Calculations on the (11-20) surface of As2C2HfTi3 (space group P3m1) (8.0 Å film) with r2SCAN+SOC yield a work function of 4.21 eV.
With DFT (r2SCAN), we obtain for neutral V_Se (site 2 of 6) in GeIn2Na2Se6 (space group Cc) (44-atom cell) an average outward relaxation of the first-neighbor shell around the defect of -0.405 angstrom and a max. displacement of host atoms of 1.600 angstrom.
Calculations on BaCuIO6 (space group P312) with PBEsol+DMFT yield a largest persistent d-electron local moment in the paramagnet of 1.590 μ_B and a largest instantaneous d-shell magnetic moment of 1.678 μ_B.
Calculations on W substituting for V in NbVFe2 (space group P4/mmm) (1 in 8) with DFT (r2SCAN) (remark: doubtful) yield an energy of substitution of 0.70 eV.